Computed values

r2SCAN predicts that Ga3Co2Y3 (#63) has a minimum cobalt–gallium bond distance d_min of 2.44 Å, a minimum yttrium–cobalt bond distance d_min of 2.95 Å and a minimum yttrium–gallium bond distance d_min of 2.96 Å.
r2SCAN predicts that SnNi2Ba (#166) has a minimum nickel–tin bond distance d_min of 2.55 Å and a minimum barium–nickel bond distance d_min of 3.09 Å.
r2SCAN predicts that RuPu3Cs2O12 (#12) has a minimum ruthenium–oxygen bond distance d_min of 1.90 Å, a minimum plutonium–oxygen bond distance d_min of 1.95 Å and a minimum cesium–oxygen bond distance d_min of 3.31 Å.
r²SCAN+rVV10 gives Cs2CeCl6 (Fm-3m) a minimum cerium–chlorine bond distance d_min of 2.62 Å and a minimum cesium–chlorine bond distance d_min of 3.71 Å.
r2SCAN gives TlH2F3 (#15) a minimum hydrogen–fluorine bond distance d_min of 1.01 Å and a minimum thallium–fluorine bond distance d_min of 2.73 Å.
r2SCAN predicts that MgTiAu4 (Cmmm) has a smallest gold–gold separation d_min of 2.77 Å, a minimum magnesium–gold bond distance d_min of 2.79 Å and a minimum titanium–gold bond distance d_min of 2.80 Å.
r2SCAN predicts that RuNi3Sc4 (#123) has a minimum scandium–nickel bond distance d_min of 2.72 Å and a minimum scandium–ruthenium bond distance d_min of 2.73 Å.
r²SCAN+U predicts that SrNi2P2O8 (#148) has a minimum phosphorus–oxygen bond distance d_min of 1.51 Å, a minimum nickel–oxygen bond distance d_min of 2.05 Å and a minimum strontium–oxygen bond distance d_min of 2.79 Å.
r²SCAN+U predicts that Ta3PuRb2O12 (#166) has a minimum tantalum–oxygen bond distance d_min of 1.95 Å, a minimum plutonium–oxygen bond distance d_min of 1.99 Å and a minimum rubidium–oxygen bond distance d_min of 3.14 Å.
r²SCAN+rVV10 gives C2H5FeN2O2S (#14) a minimum carbon–hydrogen bond distance d_min of 1.09 Å, a minimum oxygen–nitrogen bond distance d_min of 1.17 Å, a minimum iron–nitrogen bond distance d_min of 1.64 Å and a minimum carbon–sulfur bond distance d_min of 1.84 Å.
r2SCAN predicts that ZnMgRb2F6 (#225) has a minimum magnesium–fluorine bond distance d_min of 2.02 Å, a minimum zinc–fluorine bond distance d_min of 2.06 Å and a minimum rubidium–fluorine bond distance d_min of 2.89 Å.
r2SCAN predicts that In3Pd2Ba8 (#12) has a smallest indium–indium separation d_min of 3.07 Å, a minimum barium–palladium bond distance d_min of 3.14 Å and a minimum barium–indium bond distance d_min of 3.47 Å.
r2SCAN gives RuTcTi2 (#225) a minimum titanium–ruthenium bond distance d_min of 2.66 Å and a minimum titanium–technetium bond distance d_min of 2.66 Å.
r²SCAN+rVV10 predicts that C22H22Cl2S2 (P-1) has a minimum carbon–hydrogen bond distance d_min of 1.08 Å, a smallest carbon–carbon separation d_min of 1.37 Å, a minimum carbon–sulfur bond distance d_min of 1.72 Å and a minimum carbon–chlorine bond distance d_min of 1.73 Å.
r2SCAN gives Ca2Rh2ZnSn3 (Cm) a minimum rhodium–zinc bond distance d_min of 2.65 Å, a minimum rhodium–tin bond distance d_min of 2.66 Å and a minimum calcium–rhodium bond distance d_min of 2.91 Å.
r²SCAN+rVV10 gives Rb7O2Br3 (#139) a minimum rubidium–oxygen bond distance d_min of 2.62 Å and a minimum rubidium–bromine bond distance d_min of 3.49 Å.
r2SCAN predicts that Pu2PdNaS4 (#63) has a minimum palladium–sulfur bond distance d_min of 2.43 Å, a minimum plutonium–sulfur bond distance d_min of 2.76 Å and a minimum sodium–sulfur bond distance d_min of 2.97 Å.
r2SCAN predicts that ZnIrNiZr (#119) has a minimum nickel–zinc bond distance d_min of 2.71 Å, a minimum zirconium–iridium bond distance d_min of 2.71 Å and a minimum zirconium–nickel bond distance d_min of 2.71 Å.
r2SCAN gives Cu3O2(BO3) (P21/c) a minimum boron–oxygen bond distance d_min of 1.37 Å and a minimum copper–oxygen bond distance d_min of 1.82 Å.
r²SCAN+rVV10 predicts that Ag5Te2Se2 (#12) has a minimum silver–selenium bond distance d_min of 2.61 Å and a smallest tellurium–tellurium separation d_min of 2.75 Å.
r2SCAN gives ZnAg2MgY4 (#166) a minimum yttrium–zinc bond distance d_min of 3.01 Å, a minimum yttrium–silver bond distance d_min of 3.07 Å and a minimum yttrium–magnesium bond distance d_min of 3.22 Å.
r2SCAN gives Cu2RhCa2 (#71) a smallest copper–copper separation d_min of 2.47 Å, a minimum rhodium–copper bond distance d_min of 2.55 Å and a minimum calcium–copper bond distance d_min of 2.99 Å.
r²SCAN+rVV10 gives CaSb2F12 (#5) a minimum antimony–fluorine bond distance d_min of 1.85 Å and a minimum calcium–fluorine bond distance d_min of 2.26 Å.
r²SCAN+rVV10 predicts that C22H34Co2N2O20 (P-1) has a minimum hydrogen–oxygen bond distance d_min of 0.97 Å, a minimum nitrogen–hydrogen bond distance d_min of 1.04 Å, a minimum hydrogen–carbon bond distance d_min of 1.08 Å, a minimum carbon–oxygen bond distance d_min of 1.26 Å, a smallest carbon–carbon separation d_min of 1.39 Å and a minimum cobalt–oxygen bond distance d_min of 2.03 Å.